Calculated properties

DFT-LDA gives Cd3PbSe4 (space group Cm) (+2.4% biaxial strain in the (100) plane) (remark: doubtful) an energy relative to the unstrained cell of 6.330 meV/atom.

vdW-DF-C09 gives O6SnSr2Ti (space group P4/mmm) (at 8 GPa) a computed band gap of 2.01 eV.

PET-OMAD-S+D3(BJ) (machine-learned potential) predicts that CdHgSSe (space group P3m1) has a lowest optical phonon at the zone centre (negative if imaginary) of 21.85 cm⁻¹.

SevenNet-l3i5 (machine-learned potential) gives GeSi3TiV (space group C2) (-1.2% uniaxial strain along [100]) a volume of 13.7 Å³/atom.

DFT (PBEsol) predicts that O6RuSr2Ti (space group I4/m) (+1.6% biaxial strain in the (001) plane, other dimensions held) has an energy relative to the unstrained cell of 7.886 meV/atom and a mean in-plane stress, positive in tension of 6.679 GPa.

PET-OMat-S (machine-learned potential) predicts that MnFe6Pt2Co (space group P4mm) has a volume of 12.4 Å³/atom.

DFT (PBEsol) gives Pb2Se2SnTe (space group Immm) a formation energy of -0.43 eV/atom.

HSE06@PBE predicts that GeSi3 (space group Pmn21) (-1.5% biaxial strain in the (001) plane) (remark: doubtful: the k-points may have missed a band edge, or a crossing of bands) has a computed band gap of 1.02 eV.

PBE+U gives Ge2NiO7Sr2 (space group P21212) a volume of 15.3 Å³/atom.

DFT (PBEsol) gives CoRu (space group C2/m) a density of states within about 0.2 eV of the Fermi level of 1.289 states/eV per atom, a mean Fermi velocity of 3.090 10⁵ m/s, a spin polarisation near the Fermi level of 8.74 % and a largest spin moment on one atom of 0.970 μB.

DFT (PBEsol) gives C5Si4Sn (space group P3m1) (+0.75% biaxial strain in the (0001) plane) a volume of 11.6 Å³/atom.

DFT (PBE) predicts that HfO4Sn (space group Cmmm) (+0.5% uniaxial strain along [001]) (remark: without LO-TO splitting) has a highest zone-center phonon of 737 cm-1.

DFT (PBEsol) gives Ir3Cu3Al2 (space group R-3m) a density of states within about 0.2 eV of the Fermi level of 0.656 states/eV per atom.

DFT (PBEsol) gives B2C2CdMg (space group Pmm2) a volume of 11.2 Å³/atom.

r2SCAN meta-GGA gives Be5HgTe6 (space group Cm) a hole mass (harmonic mean over directions) of 0.300 m_e.

SevenNet-0 (machine-learned potential) gives Co2MoTi3 (space group Fmm2) a formation energy of -0.39 eV/atom.